First-principles data

Zr2FeCu in P4/mmm by r2SCAN meta-GGA -> mean interband ε2 from 800 to 2500 nm 42
CaCo$_4$Sn$_6$ in I$\bar{4}$2m, No. 121 by r2SCAN meta-GGA -> mean interband ε2 from 800 to 2500 nm 14
La$_2$Ni$_3$PdGe$_4$ in P$\bar{4}$m2, No. 115 by r2SCAN meta-GGA -> mean interband ε2 from 800 to 2500 nm 32
MgTa$_4$Rh$_5$ in P4/mmm, No. 123 by r2SCAN meta-GGA -> mean interband ε2 from 800 to 2500 nm 27
Sc$_5$Al$_2$Sb in I4/mcm, No. 140 by r2SCAN meta-GGA -> mean interband ε2 from 800 to 2500 nm 35
TiW$_2$ in I4/mmm, No. 139 by r2SCAN meta-GGA -> mean interband ε2 from 800 to 2500 nm 29
Sc$_2$WIr$_5$B$_2$ in P4/mbm, No. 127 by r2SCAN meta-GGA -> mean interband ε2 from 800 to 2500 nm 18
Gd$_2$CBr in P6$_3$/mmc, No. 194 by r2SCAN meta-GGA -> mean interband ε2 from 800 to 2500 nm 11
K2Pd3Ag in R-3m by r2SCAN meta-GGA -> mean interband ε2 from 800 to 2500 nm 12
Sc$_4$Ir$_2$Si in R$\bar{3}$m, No. 166 by r2SCAN meta-GGA -> mean interband ε2 from 800 to 2500 nm 25
Zr$_2$PdSb in P2$_1$/m, No. 11 by r2SCAN meta-GGA -> mean interband ε2 from 800 to 2500 nm 33
LaCo$_2$Al$_2$B in P4/mmm, No. 123 by r2SCAN meta-GGA -> mean interband ε2 from 800 to 2500 nm 23
SrPd$_2$Au$_{10}$ in Fmmm, No. 69 by r2SCAN meta-GGA -> mean interband ε2 from 800 to 2500 nm 34
Lu$_2$Pt in Pnma, No. 62 by r2SCAN meta-GGA -> mean interband ε2 from 800 to 2500 nm 30
CaPt$_2$Si in Pnma, No. 62 by r2SCAN meta-GGA -> mean interband ε2 from 800 to 2500 nm 27
La4RhPt2 in C2/m by r2SCAN meta-GGA -> mean interband ε2 from 800 to 2500 nm 28
Ca$_2$PdAl$_{12}$ in P4/nbm, No. 125 by r2SCAN meta-GGA -> mean interband ε2 from 800 to 2500 nm 41
Mg$_2$Pd$_5$Pt$_5$ in C2/m, No. 12 by r2SCAN meta-GGA -> mean interband ε2 from 800 to 2500 nm 59
Ca3Pd9AuB2 in P-3m1 by r2SCAN meta-GGA -> mean interband ε2 from 800 to 2500 nm 27
Sr2MgAg3Sn4 in P-4m2 by r2SCAN meta-GGA -> mean interband ε2 from 800 to 2500 nm 24
ScGeSe in P4/nmm, No. 129 by r2SCAN meta-GGA -> mean interband ε2 from 800 to 2500 nm 12
Mn2FeSi in I4/mmm by r2SCAN meta-GGA -> mean interband ε2 from 800 to 2500 nm 28
Ba5SnI4 in I4/m by r2SCAN+rVV10 -> mean interband ε2 from 800 to 2500 nm 3.6
TiRh$_2$Zn in P4/mmm, No. 123 by r2SCAN meta-GGA -> mean interband ε2 from 800 to 2500 nm 34